Calculated properties

cubic Bi2Ge2O7 (space group Fd-3m) | G0W0 with spin-orbit coupling | calculated energy gap: 4.0 eV
monoclinic BaBeGeO4 (space group P2_1/c) | HSE06 | calculated minimum direct energy gap: 5.88 eV
Na6LiAl3Ge2O12 (space group Pc) | r²SCAN | self-trapped hole (STH) level above E_v: 2.28 eV | hole self-trapping energy: 1.11 eV
InGaSbAs (space group Pca21) | HSE06 | mean atomic volume: 28 Å3/atom
tetragonal Zr3SiO8 (space group I-42m) | HSE06 | calculated energy gap: 5.7 eV
Tb2Ni2Al (space group Immm), interstitial H | r²SCAN (remark: 4f moments left out) | binding energy of a single interstitial H atom: 0.43 eV | lattice volume expansion due to a single hydrogen interstitial: 3.9 Å³ | change in the cell's net magnetic moment due to a single hydrogen interstitial: 0.00 μB
tetragonal Sr8O7 (space group P4/mmm) | r²SCAN+rVV10 | formation enthalpy: -2.8 eV per atom
orthorhombic Cd2BeTe3 (space group Cmc2_1), carriers: electrons | HSE06 | minimum direct CB1–CB2 splitting near the CBM (HSE06, up to 5 eV): 0.09 eV
tetragonal NaGaSe2 (space group I4/mcm) | HSE06 | calculated minimum direct energy gap: 2.79 eV | bandgap calculated with spin–orbit coupling (SOC): 2.61 eV
triclinic Hf15RuO32 (space group P1), NM calculation | r²SCAN | formation enthalpy: -3.6 eV per atom
tetragonal Ti2Ta3Ni13Te2 (space group P-4m2) | r²SCAN | formation enthalpy: -0.4 eV per atom
orthorhombic La2CoRu (space group Amm2) | r²SCAN | shear modulus of elasticity: 11 GPa | modulus of elasticity: 31 GPa
Th8Au9In7 (space group F-43m) | r²SCAN | volumetric mass density: 11.31 g/cm³ | energy relative to competing phases: 36 meV atom⁻¹ | E_coh per atom: 4.66 eV per atom | electronic density of states at the Fermi level N(E_F): 0.69 per eV per atom
Ni2RhSi6 (space group Immm) | r²SCAN | total magnetic moment per atom: 0.0 μ_B/atom
cubic NbGa7Sb8 (space group F-43m) | r²SCAN | shear modulus of elasticity: 28 GPa | modulus of elasticity: 72 GPa
cubic Pd7Al (100) (space group Fm-3m) | r²SCAN | γ_surf: 1.7 J m-2
tetragonal Mn15O16 (space group I4_1/amd) | r²SCAN+U | volumetric mass density: 5.19 g/cm³ | energy relative to competing phases: 14 meV atom⁻¹
TiSi2O6 (space group C2/c), (101) surface | r²SCAN | γ_surf: 0.9 J m-2
orthorhombic GaTeI (space group Pnma) | QSGW with the vertex | fundamental gap from vertex-corrected quasiparticle self-consistent GW: 3.05 eV | lowest direct QP bandgap (QSGW incl. vertex correction): 3.05 eV
tetragonal Be5Sb2Te4 (space group I4_1/amd) | HSE06 | calculated minimum direct energy gap: 1.79 eV | bandgap calculated with spin–orbit coupling (SOC): 1.32 eV
orthorhombic LaAlTe (space group Cmcm) | r²SCAN+rVV10 | shear modulus of elasticity: 31 GPa | modulus of elasticity: 76 GPa
monoclinic Sr5Nb2O10 (space group P2_1) | HSE06 | calculated minimum direct energy gap: 4.39 eV
cubic Ti3VIr2O (space group Fd-3m) | r²SCAN | formation enthalpy: -1.4 eV per atom
rhombohedral Ni6Ga2O9 (space group R-3) | r²SCAN+U | volumetric mass density: 6.50 g/cm³